Calculated properties

Crystal; Symmetry; Case; Functional; Calculated band gap [eV]; experiment
geikielite (MgO3Ti); R-3, rhombohedral; (0001)-plane biaxial strain: +2%; GW (G0W0@PBE); 5.4; unstrained MgO3Ti (geikielite, R-3): band gap = 3.7 eV